unimolecular decomposition of SnHI3(g) to SnI3(g) and H(g)
functional: B2GP-PLYP-D3(BJ)//ωB97X-D3(BJ)
remark: not checked against measurements
bond dissociation energy at 0 K: 2.53 eV

gas-phase dissociation BBr3(NCMe) → BBr3 + MeCN, NCMe: acetonitrile
functional: B2GP-PLYP-D3(BJ)//ωB97X-D3(BJ)
remark: not checked against measurements
bond dissociation energy at 0 K: 0.48 eV

dissociation of gaseous WCl5(NCO) into WCl5 and NCO
functional: PBE0-D3(BJ)//ωB97X-D3(BJ)
remark: not checked against measurements
bond dissociation energy at 0 K: 2.70 eV

gas-phase dissociation ZrCp(OH) → Zr(OH) + Cp
functional: ωB97M-V//ωB97X-D3(BJ)
remark: not checked against measurements
bond dissociation energy at 0 K: 4.48 eV

the gas-phase dissociation RuCl2(NH2) → RuCl(NH2) + Cl
functional: ωB97M-V//ωB97X-D3(BJ)
remark: not checked against measurements
bond dissociation energy at 0 K: 3.08 eV

gas-phase dissociation Me2SO2 → CH3SO2 + CH3, parent molecule: dimethyl sulfone
functional: r²SCAN-D4//ωB97X-D3(BJ)
remark: not checked against measurements
bond dissociation energy at 0 K: 2.68 eV

dissociation of gaseous C4H2 into CHCC and CH, parent molecule: butadiyne
functional: CCSD(T)//ωB97X-D3(BJ)
remark: not checked against measurements
bond dissociation energy at 0 K: 8.73 eV

unimolecular decomposition of Mg(CF3)Cl(g) to Mg(CF3)(g) and Cl(g)
functional: r²SCAN-D4//ωB97X-D3(BJ)
remark: not checked against measurements
bond dissociation energy at 0 K: 4.67 eV

gas-phase dissociation GaH3(NCMe) → GaH3 + MeCN, NCMe: acetonitrile
functional: PBE0-D3(BJ)//ωB97X-D3(BJ)
remark: not checked against measurements
bond dissociation energy at 0 K: 0.60 eV

dissociation of gaseous MoF4(OH) into MoF4 and OH
functional: CCSD(T)//ωB97X-D3(BJ)
remark: not checked against measurements; some of this molecule's thresholds have a large triples correction
bond dissociation energy at 0 K: 3.41 eV

the gas-phase dissociation Ta(NtBu)(OH) → Ta(OH) + NtBu
functional: r²SCAN-D4//ωB97X-D3(BJ)
remark: not checked against measurements
bond dissociation energy at 0 K: 6.23 eV

unimolecular decomposition of GeCl3(g) to GeCl2(g) and Cl(g)
functional: ωB97M-V//ωB97X-D3(BJ)
remark: not checked against measurements
bond dissociation energy at 0 K: 1.89 eV

gas-phase dissociation MnMe2 → MnMe + CH3
functional: ωB97M-V//ωB97X-D3(BJ)
remark: not checked against measurements; a ground state's spin is unsure
bond dissociation energy at 0 K: 2.83 eV

gas-phase dissociation InMe(NHMe) → InMe + NHMe
functional: CCSD(T)//ωB97X-D3(BJ)
remark: not checked against measurements
bond dissociation energy at 0 K: 1.31 eV

gas-phase dissociation AuMe(NH3) → AuMe + NH3
functional: r²SCAN-D4//ωB97X-D3(BJ)
remark: not checked against measurements
bond dissociation energy at 0 K: 1.27 eV

gas-phase dissociation ZnMeI → ZnI + CH3
functional: r²SCAN-D4//ωB97X-D3(BJ)
remark: not checked against measurements
bond dissociation energy at 0 K: 2.86 eV

gas-phase dissociation c-C3F6 → C3F5 (SMILES F[C]1C(F)(F)C1(F)F) + F, parent molecule: hexafluorocyclopropane
functional: ωB97M-V//ωB97X-D3(BJ)
remark: not checked against measurements
bond dissociation energy at 0 K: 5.01 eV

Li(OAc)(g) dissociating to Li(g) and OAc(g)
functional: CCSD(T)//ωB97X-D3(BJ)
remark: not checked against measurements
bond dissociation energy at 0 K: 5.27 eV

gas-phase dissociation GaMe2(OSiH3) → GaMe(OSiH3) + CH3
functional: B2GP-PLYP-D3(BJ)//ωB97X-D3(BJ)
remark: not checked against measurements
bond dissociation energy at 0 K: 3.13 eV

dissociation of gaseous RuF2(NH2) into RuF2 and NH2
functional: PBE0-D3(BJ)//ωB97X-D3(BJ)
remark: not checked against measurements; a ground state's spin is unsure
bond dissociation energy at 0 K: 2.07 eV

the gas-phase dissociation NiHI → NiH + I
functional: r²SCAN-D4//ωB97X-D3(BJ)
remark: not checked against measurements; an electronic state is unsure
bond dissociation energy at 0 K: 2.58 eV

gas-phase dissociation Hf(EtCp) → Hf + EtCp
functional: B2GP-PLYP-D3(BJ)//ωB97X-D3(BJ)
remark: not checked against measurements; spin-contaminated; an atom's spin-orbit lowering may be too small
bond dissociation energy at 0 K: 4.29 eV

the gas-phase dissociation AlMe3(SMe2) → AlMe2(SMe2) + CH3
functional: CCSD(T)//ωB97X-D3(BJ)
remark: not checked against measurements
bond dissociation energy at 0 K: 3.60 eV

unimolecular decomposition of LuI3(g) to LuI2(g) and I(g)
functional: ωB97M-V//ωB97X-D3(BJ)
remark: not checked against measurements
bond dissociation energy at 0 K: 3.72 eV

gas-phase dissociation Ga(SiMe3)Cl2 → Ga(SiMe3)Cl + Cl
functional: r²SCAN-D4//ωB97X-D3(BJ)
remark: not checked against measurements
bond dissociation energy at 0 K: 4.30 eV

gas-phase dissociation InMe(NMe2)2 → InMe(NMe2) + NMe2
functional: r²SCAN-D4//ωB97X-D3(BJ)
remark: not checked against measurements
bond dissociation energy at 0 K: 2.16 eV

unimolecular decomposition of SiHBr3(g) to SiBr3(g) and H(g)
functional: CCSD(T)//ωB97X-D3(BJ)
remark: not checked against measurements
bond dissociation energy at 0 K: 3.77 eV

the gas-phase dissociation triaz → (CH3)2CHNNNC(CH3)2 + H, parent molecule: the neutral radical of the 1,3-diisopropyltriazenido ligand
functional: ωB97M-V//ωB97X-D3(BJ)
remark: not checked against measurements
bond dissociation energy at 0 K: 1.46 eV

the gas-phase dissociation NEtMe2 → NMe2 + C2H5, parent molecule: ethyldimethylamine
functional: B2GP-PLYP-D3(BJ)//ωB97X-D3(BJ)
remark: not checked against measurements
bond dissociation energy at 0 K: 3.18 eV

gas-phase dissociation Al(NEtMe)3 → Al(NEtMe)2 + NEtMe
functional: r²SCAN-D4//ωB97X-D3(BJ)
remark: not checked against measurements
bond dissociation energy at 0 K: 3.59 eV

unimolecular decomposition of SiFCl2Br(g) to SiFCl2(g) and Br(g)
functional: PBE0-D3(BJ)//ωB97X-D3(BJ)
remark: not checked against measurements
bond dissociation energy at 0 K: 3.95 eV

gas-phase dissociation Ni(MeCp)(OH) → Ni(MeCp) + OH
functional: ωB97M-V//ωB97X-D3(BJ)
remark: not checked against measurements
bond dissociation energy at 0 K: 4.03 eV